DFT results

## cubic Ba₂MnSnO₆ (Fm-3m, No. 225)
r2SCAN+U shifted to the HSE06 gap results
linear absorption coefficient (direct transitions, 589 nm): 0.11 per μm
theoretical maximum power conversion efficiency of a 0.5 μm thick solar cell from direct absorption: 9.2 %

## cubic Y₂V₂O₇ (Fd-3m, No. 227)
r2SCAN+U shifted to the HSE06 gap results
linear absorption coefficient (direct transitions, 589 nm): 0.00 per μm
theoretical maximum power conversion efficiency of a 0.5 μm thick solar cell from direct absorption: 7.6 %

## cubic Cs₂NaPbF₆ (Fm-3m, No. 225)
r2SCAN shifted to the HSE06 gap results
linear absorption coefficient (direct transitions, 589 nm): 0.00 per μm
theoretical maximum power conversion efficiency of a 0.5 μm thick solar cell from direct absorption: 5.9 %

## cubic K₂NpTaO₆ (Fm-3m, No. 225)
r2SCAN shifted to the HSE06 gap results
linear absorption coefficient (direct transitions, 589 nm): 0.00 per μm
theoretical maximum power conversion efficiency of a 0.5 μm thick solar cell from direct absorption: 2.8 %

## defect zinc-blende Si₃P₄
r2SCAN shifted to the HSE06 gap results
linear absorption coefficient (direct transitions, 589 nm): 5.1 per μm
theoretical maximum power conversion efficiency of a 0.5 μm thick solar cell from direct absorption: 25.1 %

## LaPtSb (F-43m)
r2SCAN+rVV10 shifted to the HSE06 gap results
linear absorption coefficient (direct transitions, 589 nm): 35 per μm
theoretical maximum power conversion efficiency of a 0.5 μm thick solar cell from direct absorption: 26.9 %

## cubic Cs₄SrPu₃O₁₂ (Im-3m, No. 229)
r2SCAN shifted to the HSE06 gap results
linear absorption coefficient (direct transitions, 589 nm): 13 per μm
theoretical maximum power conversion efficiency of a 0.5 μm thick solar cell from direct absorption: 18.8 %

## KBaAmWO6 (F-43m)
r2SCAN shifted to the HSE06 gap results
linear absorption coefficient (direct transitions, 589 nm): 0.00 per μm
theoretical maximum power conversion efficiency of a 0.5 μm thick solar cell from direct absorption: 17.3 %